First-principles data

According to r2SCAN+rVV10, rhombohedral MoS2 (0001) covered by CoSi (111) has a shortest distance across of 2.21 Å and an interface dipole of -0.134 eV.
According to r2SCAN+rVV10 with HSE06 band edges, δ-NbN (100) on a Ca2PI (10-14) substrate (remark: this method failed a lab check: a barrier's change between two metals on one substrate) has an electron barrier of 0.758 eV and a hole barrier of 1.57 eV.
At the r2SCAN level, Y4TeSe3 (space group P63/mmc) shows a net moment of 0.0 μB per atom.
At the r2SCAN+rVV10 level, Cmc21 Ag5SbS4(010) on Pnma CsPbBr3(010) shows a work of separation of 0.430 J/m², a shortest distance across of 2.75 Å and an interface dipole of 0.396 eV.